formula & space group & system & method & remark & result \\
\hline
oxygen vacancy near the Al2O3/Ge(001) interface & - & 2.5 Å into the amorphous Al2O3 from interface 1, the upper (001) face of Ge against Al2O3, total charge +1, reaction: H in the O vacancy → the vacancy + H on a nearby anion & HISS & one path at one site in one model; an end point may not be fully relaxed; more than one step, with one saddle converged; the path dips below its start; not checked against measurements & forward reaction barrier 2.33 eV \\
gas-phase silyl group transfer between VOCl3 and Si2Cl6 producing VO(SiCl3)Cl2 and SiCl4 & - & - & PBE0-D3(BJ)//ωB97X-D3(BJ) & not checked against measurements & ΔH‡ (298 K, singlet path, vs. separated reactants) 214.6 kJ/mol \\
rutile TiO2 with 1 Dy for Ti and 1 interstitial H in 16 formula units & - & lowest arrangement found, stress-free, space group P1, the ideal rutile cell's axes a ≤ b, single domain at 0 K and fixed strain & LDA & the same calculation in r2SCAN+rVV10 missed its lab check; the rutile cell can't hold a distortion that may lower it; the cell is polar, so this may be a frozen ferroelectric's response; undoped rutile TiO2 comes out much too soft & average total (electronic + ionic) dielectric constant 171; static κ along the a axis 125; static dielectric constant along b 150; zero-frequency relative permittivity for E ∥ c 238 \\
2H-aluminum nitride & - & Hf(Al)-Si(Al) pair, charge +1, spin 1/2, about C1 symmetry, nucleus: Al with 4 N at 1.86 to 1.89 Å, 3.18 Å from the atom with the most spin & HSE06 & sensitive to the k-mesh; the isotropic part lacks core polarization & isotropic component of the aluminum-27 hyperfine interaction 32.7 MHz; b(²⁷Al) = (A∥ − A_iso)/2 2.21 MHz \\
an interstitial N2 molecule in amorphous In-Ga-Zn oxide (In:Ga:Zn = 4:2:3) & - & mean over sites beside voids & DD-PBE0 & a learned potential made the glass; not checked against measurements; a lower hop is often missed; one hop doesn't show how mobile it is & lowest single-hop migration barrier of N2 in charge state 0 1.92 eV \\
amorphous Ga-Zn oxide (Ga:Zn = 1:5) & - & O atom (of a hydroxyl; neighbours Zn at 1.98 Å (which has 4 O), Ga at 2.04 Å (5 O); H at 0.970 Å; 0.97 Å from the defect) at interstitial H (charge -1; as a hydroxyl; nearest metals Zn at 2.4 Å, Zn at 2.4 Å, Zn at 2.5 Å, Ga at 2.6 Å and Zn at 2.8 Å) & r2SCAN & such values missed their lab check; a learned potential made the glass; metals trap two of the electrons, and in HSE06 such forms are almost never as stable as charge +1 & ¹⁷O NMR quadrupolar coupling parameter C_Q -7.24 MHz; quadrupolar asymmetry parameter ηQ 0.20 \\
hydroxylated (101) face of α-cristobalite SiO2 with 4.9 OH nm⁻² present as single silanols & - & loss peak (mostly the O-H stretch of weakly hydrogen-bonded OH bonded to Si) in the infrared difference spectrum (after less before, reacting groups only, field normal to the surface, 20 cm-1 line width) of the step In-O-H* + HfCl4 → In-O-HfCl3* + HCl (earlier: InMe3 binds at O-H and loses Me as CH4, then H2O replaces the grafted group's Me with OH, releasing CH4 (twice)), 1.6 nm² cell & r2SCAN+rVV10 & such values missed their lab check in r2SCAN+rVV10; the product may have lower forms & harmonic wavenumber 3715 1/cm \\
amorphous multicomponent oxide with In, Ga and Zn cations in a mole ratio of 5:1:6 & - & Zn atom (bonded to 4 O at 1.95 to 2.02 Å), defect-free, quenched sample 7 & LAK on r2SCAN geometries & such values missed their lab check; a learned potential made the glass & ⁶⁷Zn NMR quadrupolar coupling parameter C_Q -14.1 MHz \\
Al7BN8 & Cm & interstitial Mo, an ordered alloy & DD-RSH-CAM & - & distance between Mo and its nearest neighbor N in the +5 charge state 1.72 Å; distance between Mo and its nearest neighbor N in the +3 charge state 1.77 Å; distance between Mo and its nearest neighbor N in the +2 charge state 1.95 Å; distance between Mo and its nearest neighbor B in the +1 charge state 1.86 Å; distance between Mo and its nearest neighbor B in the 0 charge state 1.78 Å; distance between Mo and its nearest neighbor B in the -1 charge state 1.81 Å \\
diffusion of the pair of substitutional Zr and a vacancy on Ru sites in bulk CsCl-type RuAl & - & - & r2SCAN & not checked against measurements & migration energy 2.52 eV \\
β-phase ZrF4(100) with a single added ZrF4 unit & - & reaction Zr* + 4 F* + 4 SiI4(g) → ZrI4(g) + 4 SiFI3(g) at the added Zr atom (originally bonded to 6 F), 1.54 nm² cell & ωB97M-V//r2SCAN+rVV10 & r2SCAN+rVV10 missed its lab check on which materials etch & ΔE_overall per atom removed 1.13 eV \\
a free-standing (-111) film of 3 cation layers cut from monoclinic (P21/c) HfO2 & - & with 4 H2O taken up on each face per 44 Å² cell & r2SCAN+rVV10 & not checked against measurements & mean Bader charge of the cations in cation layer 1, counted inward from the surface and averaged over the two faces 2.66 e; mean Bader charge of the cations in cation layer 2, counted inward from the surface and averaged over the two faces 2.66 e \\
individual Sn adatom at the Ag(111) B-step with triangular microfacets & - & - & transition-state theory on r2SCAN+rVV10 & this method missed its lab check on barriers; the adatom is metastable, as it's lower once it enters or rearranges the surface & single-path hop rate of a step-attached adatom along the step foot at 25 °C 2.5e+06 s⁻¹; single-path hop rate of a step-attached adatom along the step foot at 100 °C 3.6e+07 s⁻¹; single-path hop rate of a step-attached adatom along the step foot at 250 °C 7.8e+08 s⁻¹; single-path hop rate of a step-attached adatom along the step foot at 400 °C 4.3e+09 s⁻¹ \\
O-vacancy–H complex near the interface of HfO2 on SiO2 on Si(001) (model 2) & - & 2.6 Å into the amorphous SiO2 from interface 1, the upper (001) face of Si against SiO2 & HSE06 & one site in one model; this method missed its lab check & isotropic Si-29 hyperfine coupling constant of the atom with the largest spin density, charge state 0 -1146.9 MHz \\
4H-silicon carbide & P6_3mc & Ga(Si)-O(i) pair, 4H polytype, charge +1, on the Si site with 4 C at 1.88 to 1.89 Å and the C site with 4 Si at 1.88 to 1.90 Å, atom: Ga with 3 C at 1.93 to 1.97 Å and 1 O at 2.08 Å, part of the defect & PBEsol ΔSCF on r2SCAN geometries & such values missed their lab check, which had only other elements & Ga 2p binding energy minus that of gallium substituting for silicon in charge state -1 1.68 eV \\
Ge(001)-(2×1), bare except at the reaction site & - & reaction AsH2* → AsH* + H* (decomposition of an adsorbed fragment; the group's H moves to a surface Ge atom that is three or more bonds from its site, and its As atom bonds to a surface Ge atom that is two bonds from its site) at the two atoms of one dimer (Ge-AsH2 and Ge-H), 2.56 nm² cell & r2SCAN+rVV10 & this method missed its lab check on barriers; a lower path may exist; other bonds change too; the saddle covers only part of the step & E_act 1.92 eV \\